DFT results

Task: estimate the DFT-PBE result for the orthorhombic CoAs (010) surface [Pnma] (thickness t = 5.2 Å).
Answer: electronic density of states near the Fermi level (within about 0.4 eV) 0.867 states/eV per atom, spin polarization near E<sub>F</sub> -17.39 % and maximum local spin moment 0.582 μ_B